First-principles data

formula & symmetry & system & functional & density of states within about 0.4 eV of the Fermi level [states/eV per atom] \\
\hline
tetragonal CaLa2Si2 & P4/mbm, No. 127 & Ge_Si, 1-in-12 replacement & SG4 & 0.606 \\
Zr3Ir2RhAl3 & P31m & neutral Ir vacancy, 27-atom cell & HSE06 & 0.474 \\
hexagonal ordered Ba0.5Sr0.5 & P63/mmc, No. 194 & - & HSEsol & 1.198 \\
Ba3ZrRu2O9 & P63/mmc & Bi substituting for Ru, 1 in 4 & r2SCAN & 0.409 \\